Calculated properties

## Zr4InSiC2 (P-6m2)
PET-OMat-S (machine-learned potential) results
B0: 123 GPa

## (100) MnAgZn surface (P4/nmm), film thickness 6.9 Å
PBEsol results
remark: doubtful
E_surf: 1.75 J m⁻²